Computed values

Compound; System; Functional; Remark; Activation barrier relative to the adsorbed state [eV]; ETS − E_separated reactants [eV]; Transition-state energy relative to the adsorbed products [eV]
HfF4(100); ligand transfer F* + HBr → Br* + HF, which hands Br to a top Hf atom (originally bonded to 6 F), 1.52 nm² cell; ωB97M-V//r2SCAN+rVV10; "r2SCAN+rVV10 missed its lab check on barriers; a lower path may exist"; 0.68; 0.04; 0.30